First-principles data

Sn2Si2CGe3 (space group Amm2, No. 38), -1.5% uniaxial strain parallel to [001]
functional: r²SCAN
lowest optical phonon frequency at Γ (imaginary shown as negative): 50.88 cm⁻¹